Simulation summary

A defect pair of substitutional hafnium on the zirconium site and substitutional fluorine on the oxygen site (HfZr–FO) in monoclinic zirconium oxide (space group P2_1/c, #14) (charge 0, spin 1/2, on the O site with 3 Zr at a mean 2.09 Å, about C1 symmetry, nucleus: Zr with 7 O at 2.07 to 2.26 Å, 3.39 Å from the atom with the most spin) was studied in HSE06 (remark: hardly checked against measurements for such a metal; the orbital term is left out, and may be large; the isotropic part lacks core polarization), where its ⁹¹Zr anisotropic hyperfine coupling constant b (A∥ = a + 2b) equals 1.01 MHz.